Calculated properties

Within r²SCAN, interstitial K in wurtzite GaN (P63mc) (in the lowest form on its migration path) (remark: not checked against measurements) is found to have a lowest principal value of the elastic dipole (positive if it expands the crystal) (charge +1, Fermi level at the valence band top) of 23.3 eV, a middle principal value of the elastic dipole (positive if it expands the crystal) (charge +1, Fermi level at the valence band top) of 25.3 eV and a highest principal value of the elastic dipole (positive if it expands the crystal) (charge +1, Fermi level at the valence band top) of 35.1 eV.
Within optB86b-vdW, AbA-BcB-CaC-AbA-BcB-CaC stacked 6-layer WS2 (anion positions in capital letters, lowest atomic plane first) (remark: not checked against measurements) is found to have a mean electrostatic potential at layer 2's atoms minus layer 1's (from the bottom) of -49.6 mV, a mean electrostatic potential at layer 3's atoms minus layer 2's (from the bottom) of -57.6 mV, a mean electrostatic potential at layer 4's atoms minus layer 3's (from the bottom) of -57.8 mV, a mean electrostatic potential at layer 5's atoms minus layer 4's (from the bottom) of -57.8 mV and a mean electrostatic potential at layer 6's atoms minus layer 5's (from the bottom) of -64.4 mV.
the gas-phase reaction [WEt5]2 → 2 WEt5 was studied in PBE0-D3(BJ) (remark: not checked against measurements; a ground state's spin is unsure; the dimer is a loose pair), where its dissociation enthalpy at 298 K equals 25.7 kJ/mol and its reaction entropy at 298 K and 1 bar equals 249 J/(mol K).
Within r²SCAN, a vacant O site in monoclinic zirconia (on O bonded to 3 Zr at 2.09 Å on average, magnetization 0 μB per cell at charge +2 and 1 μB per cell at charge +1) (remark: this method missed its lab check) is found to have a transition level above valence band (+2/+1) of 2.86 eV and a transition level below conduction band (+2/+1) of 1.29 eV.